Computed values

With r2SCAN + spin-orbit coupling, we obtain for GeSb₂Se₄ in No. 166 (remark: The undoped crystal's own electrons and holes change the coefficient by 10 μV/K or more up to 10¹⁹ per cm³ at 600 K and up to 10¹⁹ at 900 K, and the second set's often at heavier doping and lower temperature too. Those values hang on the gap, and on giving electrons and holes the same relaxation time. r2SCAN usually makes a gap too narrow. HSE06 gives these bands a gap of 0.30 eV) an intrinsic a-axis thermopower at 300 K of -53 μV K⁻¹, an intrinsic a-axis thermopower at 600 K of -10 μV K⁻¹, an intrinsic a-axis thermopower at 900 K of -4 μV K⁻¹, an intrinsic c-axis thermopower at 300 K of 119 μV K⁻¹, an intrinsic c-axis thermopower at 600 K of 217 μV K⁻¹ and an intrinsic c-axis thermopower at 900 K of 222 μV K⁻¹.